FeSe$_{2}$Ti$_{3}$Zr$_{3}$ (P31m, No. 157) by HSE06 (remark: doubtful: it includes the strain energy of another functional's geometry) -> energy of formation -0.56 eV per atom